Calculated properties

When the (001) surface of LaZrTe3 (C2/m) (9.4 Å film) is calculated with r2SCAN+SOC, the electron work function is 4.51 eV.
We ran HSE06 hybrid DFT on hexagonal Sr2PdCuAs2 (11-20) (P-6m2) (6.3 Å thin film) (remark: doubtful) and found that its electron work function is 3.69 eV.
We ran r2SCAN meta-GGA on the (11-20) surface of Sc2TeSe (P63/mmc) (3.9 Å film) and found that its electron work function is 3.77 eV.
When an atomically thin sheet of monoclinic ZrMoS2Te2 (Cm) (2-layer) is calculated with MGGAC (remark: doubtful), the electron work function is 6.12 eV.
We ran DFT-LDA on germanium on the arsenic site in a sheet of AsP (25% Ge substitution) and found that its electron work function is 5.16 eV.
We ran vdW-DF2 on monoclinic LaRuSi2 (010) (P2_1/m) (4.1 Å thin film) and found that its electron work function is 3.70 eV.
When a film, in (010) orientation, of TiTaO4 (thickness t ≈ 11 Å (ordered-cell indices)) is calculated with DFT (PBEsol), the electron work function is 4.12 eV.
We ran r2SCAN meta-GGA on tetragonal TiNbRu2 (110) (P4/mmm) (10.8 Å thin film) and found that its electron work function is 4.45 eV.
When tetragonal FePd2Zn (110) (P4/mmm) (3.9 Å thin film) is calculated with WC, the electron work function is 4.46 eV.
We ran r2SCAN meta-GGA on triclinic HfZr3Nb (010) (P-1) (14.0 Å thin film) and found that its electron work function is 3.75 eV.
We ran r2SCAN meta-GGA on tetragonal Ti4MnCo5 (110) (P4/mmm) (8.3 Å thin film) (remark: doubtful) and found that its electron work function is 4.35 eV.
When orthorhombic Sc6Ag5Sn (001) (Immm) (21.7 Å thin film) is calculated with r2SCAN meta-GGA, the electron work function is 3.71 eV.